Computed values

* pseudomorphic Zn on monolayer MoS2, 2 monolayers: r2SCAN+rVV10 vacuum level relative to the Fermi level 4.35 eV, d_min between first-ML atoms and substrate S 2.46 Å, net Bader charge per atom of the first layer 0.14 e, surface-layer spin moment per atom, magnitude, from Hirshfeld analysis 0.00 Bohr magnetons
* initially clean Pd(111) after adsorption of 7.6 H atoms per nm², 0.79 nm^2 surface supercell: r2SCAN+rVV10 (remark: its electronic state is in doubt; r2SCAN+rVV10's magnetism here may be an artefact; this method missed its lab check on level shifts) vacuum level relative to the Fermi level 5.44 eV, work-function difference, modified minus unmodified surface 0.18 eV
* coherently strained Ni on Co(0001), 3 atomic layers thick: r2SCAN+rVV10 vacuum level relative to the Fermi level 4.93 eV, d_min between first-ML atoms and substrate Co 2.47 Å, net Bader charge per atom of the first layer -0.07 e, surface-layer spin moment per atom, magnitude, from Hirshfeld analysis 0.81 Bohr magnetons, d-band center of the topmost atomic layer (E_F = 0) -1.85 eV
* TiN(111), with a full layer of O in the places of the next N, after adsorbing 19.4 Cl per nm², 0.93 nm^2 surface supercell: RPBE//r2SCAN+rVV10 (remark: a rebuilt layer, which a real surface needn't reach) vacuum level relative to the Fermi level 6.20 eV, work-function difference, modified minus unmodified surface 0.83 eV
* pseudomorphic Ag on Ir(110), 3 monolayers: r2SCAN+rVV10 vacuum level relative to the Fermi level 4.23 eV, d_min between first-ML atoms and substrate Ir 2.83 Å, net Bader charge per atom of the first layer 0.08 e, surface-layer spin moment per atom, magnitude, from Hirshfeld analysis 0.00 Bohr magnetons, d-band center of the topmost atomic layer (E_F = 0) -4.35 eV
* an adlayer of NH3 on Ru(10-15), 1.35 nm² cell: rev-vdW-DF2 surface work function at 0.7 adsorbates/nm² 4.26 eV, adsorbate Bader charge, averaged over the adlayer, at 0.7 adsorbates/nm² 0.13 e, surface work function at 3.0 adsorbates/nm² 3.02 eV, adsorbate Bader charge, averaged over the adlayer, at 3.0 adsorbates/nm² 0.08 e, surface work function at 4.4 adsorbates/nm² 2.40 eV, adsorbate Bader charge, averaged over the adlayer, at 4.4 adsorbates/nm² 0.04 e
* Mo(100) at zero adsorbate coverage, 0.79 nm^2 surface supercell: r2SCAN+rVV10 (remark: r2SCAN+rVV10's magnetism here may be an artefact) vacuum level relative to the Fermi level 4.15 eV
* an adlayer of Al(CH3) on Al-terminated Al3Ta(110), 1.4 nm² cell: rev-vdW-DF2 (remark: lies above a mixture of thinner and denser layers in rev-vdW-DF2) surface work function at 2.9 adsorbates/nm² 4.23 eV, adsorbate Bader charge, averaged over the adlayer, at 2.9 adsorbates/nm² 0.08 e, surface work function at 4.3 adsorbates/nm² 4.50 eV, adsorbate Bader charge, averaged over the adlayer, at 4.3 adsorbates/nm² 0.12 e
* coherently strained Ru on Os(0001), 2 atomic layers thick: r2SCAN+rVV10 vacuum level relative to the Fermi level 5.10 eV, d_min between first-ML atoms and substrate Os 2.66 Å, net Bader charge per atom of the first layer 0.10 e, surface-layer spin moment per atom, magnitude, from Hirshfeld analysis 0.00 Bohr magnetons, d-band center of the topmost atomic layer (E_F = 0) -1.53 eV
* adlayer of Me-amd on Ni-terminated δ-Ni2Si(100) (axes b < a < c), 1.05 nm² cell, Me-amd: N,N'-dimethylacetamidinate: rev-vdW-DF2 (remark: the surface itself rearranges; a forced packing, past saturation) surface work function at 4.8 adsorbates/nm² 3.40 eV, adsorbate Bader charge, averaged over the adlayer, at 4.8 adsorbates/nm² -0.62 e
* cobalt disilicide (Fm-3m), freestanding 0.71 nm (100) film, 5 atomic planes thick, silicon outermost on each side: PBEsol on rescaled r2SCAN geometries (remark: this method missed its lab check on elements' work functions) workfunction ϕ 4.89 eV
* niobium disilicide (P6_222), suspended 0.48 nm diameter [2-1-10]-oriented nanowire, 6 atoms per unit cell, composition Nb2Si4: r2SCAN (remark: this method missed its lab check on elements' work functions; partly reconstructed from the ideal cut; counted from a Fermi level inside its gap) workfunction ϕ 4.32 eV
* copper (Fm-3m), freestanding 2.28 nm (110) film, 18-layer slab: PBEsol on rescaled r2SCAN geometries (remark: this method missed its lab check on elements' work functions) workfunction ϕ 4.52 eV
* Ag (Fm-3m), free-standing 0.98 nm diameter [111] nanowire, 31 atoms per repeat: r2SCAN (remark: this method missed its lab check on elements' work functions) workfunction ϕ 4.01 eV
* coherently strained Al on W(110), 2 atomic layers thick: r2SCAN+rVV10 vacuum level relative to the Fermi level 4.27 eV, d_min between first-ML atoms and substrate W 2.69 Å, net Bader charge per atom of the first layer 0.55 e, surface-layer spin moment per atom, magnitude, from Hirshfeld analysis 0.00 Bohr magnetons
* niobium (Im-3m), freestanding 0.5 nm (100) film, 3-layer slab: PBEsol on rescaled r2SCAN geometries (remark: this method missed its lab check on elements' work functions) workfunction ϕ 3.76 eV
* coherently strained Mo on Ir(110), 1 ML coverage: r2SCAN+rVV10 vacuum level relative to the Fermi level 4.07 eV, d_min between first-ML atoms and substrate Ir 2.59 Å, net Bader charge per atom of the first layer 0.69 e, surface-layer spin moment per atom, magnitude, from Hirshfeld analysis 0.00 Bohr magnetons, d-band center of the topmost atomic layer (E_F = 0) -0.36 eV
* zirconium nitride (Fm-3m), freestanding 0.49 nm (110) film, 3-layer slab: r2SCAN (remark: this method missed its lab check on elements' work functions; magnetic here, unlike the bulk, perhaps spuriously) workfunction ϕ 3.48 eV
* NiAl (Pm-3m), free-standing 0.94 nm diameter [110] nanowire, 24 atoms per repeat, as Al12Ni12: PBEsol on rescaled r2SCAN geometries (remark: this method missed its lab check on elements' work functions) workfunction ϕ 4.38 eV
* an adlayer of CH on Si-terminated Mo5Si3(110), 1.01 nm² cell: rev-vdW-DF2 (remark: the surface itself rearranges) surface work function at 13.9 adsorbates/nm² 3.88 eV, adsorbate Bader charge, averaged over the adlayer, at 13.9 adsorbates/nm² -1.51 e, surface work function at 14.9 adsorbates/nm² 3.84 eV, adsorbate Bader charge, averaged over the adlayer, at 14.9 adsorbates/nm² -1.52 e
* coherently strained V on Ta(110), 3 atomic layers thick: r2SCAN+rVV10 vacuum level relative to the Fermi level 3.65 eV, d_min between first-ML atoms and substrate Ta 2.65 Å, net Bader charge per atom of the first layer 0.16 e, surface-layer spin moment per atom, magnitude, from Hirshfeld analysis 2.25 Bohr magnetons, d-band center of the topmost atomic layer (E_F = 0) 0.77 eV
* pseudomorphic W on bare c-TaN(100), 2 atomic layers thick: r2SCAN+rVV10 (remark: includes a change of the substrate itself; a soft, vacancy-free slab, unlike the real crystal; the slab's layers can slide, which moves energies by 0.2 eV) vacuum level relative to the Fermi level 4.22 eV, d_min between first-ML atoms and substrate N 2.19 Å, net Bader charge per atom of the first layer 0.05 e, surface-layer spin moment per atom, magnitude, from Hirshfeld analysis 0.41 Bohr magnetons, d-band center of the topmost atomic layer (E_F = 0) 0.12 eV
* I adatoms on the mixed Ru–Si-terminated (110) surface of CsCl-type RuSi, cell cross-section 0.97 nm^2: rev-vdW-DF2 surface work function at 1.0 adsorbates/nm² 5.11 eV, adsorbate Bader charge, averaged over the adlayer, at 1.0 adsorbates/nm² -0.23 e, surface work function at 2.1 adsorbates/nm² 5.20 eV, adsorbate Bader charge, averaged over the adlayer, at 2.1 adsorbates/nm² -0.24 e, surface work function at 3.1 adsorbates/nm² 5.03 eV, adsorbate Bader charge, averaged over the adlayer, at 3.1 adsorbates/nm² -0.23 e
* an adlayer of Cp on Al-terminated θ-CuAl2(001), 1.46 nm² cell: rev-vdW-DF2 surface work function at 0.7 adsorbates/nm² 3.90 eV, adsorbate Bader charge, averaged over the adlayer, at 0.7 adsorbates/nm² -0.69 e, surface work function at 1.4 adsorbates/nm² 3.95 eV, adsorbate Bader charge, averaged over the adlayer, at 1.4 adsorbates/nm² -1.25 e, surface work function at 2.1 adsorbates/nm² 4.05 eV, adsorbate Bader charge, averaged over the adlayer, at 2.1 adsorbates/nm² -1.46 e